Relaxed structures from a DFT study of the aqueous cleavage of the Si-O bond of Si(CH3)2-O in the ring Si(CH3)2O(SiH2O) (a cluster model of a low-k organosilicate) by acid hydrolysis with H3O⁺; 3 further explicit waters

They can include metastable forms and fragments. Learned potentials proposed many of the starting structures.

The reactants' complex (2 C, 17 H, 6 O and 2 Si atoms, charge +1, singlet), relaxed in B3LYP-D4 in a continuum of water:
27
pbc="F F F"
C 2.166 0.417 0.596
Si 0.957 -0.957 0.749
C -0.242 -0.82 2.135
O 1.657 -2.502 0.609
Si 0.891 -2.818 -0.847
O 0.169 -1.288 -0.755
O 0.278 0.865 -2.522
O -0.864 2.968 0.984
O -1.686 1.835 -1.194
O -2.52 -0.541 -0.721
H 2.841 0.26 -0.26
H 1.632 1.371 0.455
H 2.77 0.5 1.515
H -0.821 0.113 2.042
H 0.293 -0.792 3.099
H -0.941 -1.671 2.142
H -0.088 -3.917 -0.778
H 1.812 -2.947 -1.989
H -0.862 1.565 -1.747
H 0.356 0.037 -1.996
H 1.135 1.311 -2.433
H 0.103 3.059 0.992
H -1.066 2.421 1.761
H -1.353 2.271 -0.333
H -2.114 0.934 -0.942
H -2.871 -0.709 0.168
H -1.63 -0.962 -0.734

The products' complex (2 C, 17 H, 6 O and 2 Si atoms, charge +1, singlet), relaxed in B3LYP-D4 in a continuum of water:
27
pbc="F F F"
C -1.199 -1.861 -0.926
Si -0.46 -0.306 -1.595
C -0.819 0.062 -3.369
O -0.942 0.982 -0.679
Si -1.59 1.52 0.722
O -0.532 1.368 1.982
O 0.322 -1.18 2.629
O 1.204 -0.47 -1.387
O 2.251 -0.5 0.986
O 2.157 1.941 1.681
H -0.881 -2.029 0.116
H -0.889 -2.732 -1.525
H -2.3 -1.804 -0.942
H -0.493 -0.768 -4.015
H -0.301 0.98 -3.693
H -1.901 0.21 -3.516
H -1.846 2.966 0.59
H -2.821 0.75 1.01
H 0.587 -1.361 3.546
H -0.311 0.457 2.293
H -0.258 -1.917 2.374
H 1.179 1.958 1.806
H 1.787 0.073 -1.941
H 1.861 -0.537 0.046
H 1.549 -0.877 1.608
H 2.342 2.568 0.963
H 2.305 0.508 1.233

The products' complex (2 C, 17 H, 6 O and 2 Si atoms, charge +1, singlet), relaxed in B3LYP-D4 in a continuum of water:
27
pbc="F F F"
C 0.451 2.462 -1.544
Si 0.081 1.484 -0.03
C 0.26 2.323 1.596
O -1.377 0.743 -0.134
Si -2.323 -0.394 -0.851
O -1.46 -1.765 -1.149
O -0.578 -3.112 0.954
O 1.142 -1.381 -1.932
O 1.336 -1.334 2.023
O 1.252 0.204 -0.034
H -0.29 3.268 -1.665
H 0.413 1.821 -2.44
H 1.452 2.916 -1.481
H -0.491 3.124 1.689
H 0.111 1.611 2.424
H 1.26 2.773 1.693
H -3.444 -0.666 0.073
H -2.784 0.101 -2.163
H -1.173 -2.307 -0.353
H 2.208 -1.717 2.216
H -1.25 -3.307 1.624
H 1.273 -0.976 -2.805
H 0.184 -1.618 -1.876
H 1.063 -0.886 2.842
H 0.076 -2.532 1.404
H 1.335 -0.382 0.804
H 1.277 -0.453 -0.886

An intermediate (2 C, 17 H, 6 O and 2 Si atoms, charge +1, singlet), relaxed in B3LYP-D4 in a continuum of water:
27
pbc="F F F"
C 1.558 -0.877 2.694
Si 0.233 -0.232 1.57
C -1.359 -1.159 1.356
O -0.276 1.245 2.419
Si 0.169 2.243 1.189
O 0.679 0.891 0.315
O -0.34 -1.797 -2.335
O 1.115 -1.672 0.042
O 0.475 0.677 -2.211
O -1.348 2.407 -2.755
H 2.5 -0.333 2.512
H 1.262 -0.692 3.739
H 1.751 -1.952 2.568
H -2.059 -0.893 2.163
H -1.205 -2.248 1.363
H -1.827 -0.887 0.396
H -0.938 2.95 0.512
H 1.277 3.167 1.502
H -0.025 -2.366 -3.056
H -0.247 1.361 -2.461
H -1.297 -1.95 -2.274
H 1.222 -2.565 0.405
H 0.582 -1.793 -0.777
H 0.116 -0.251 -2.378
H 0.607 0.748 -1.191
H -1.049 3.098 -3.369
H -1.574 2.88 -1.937
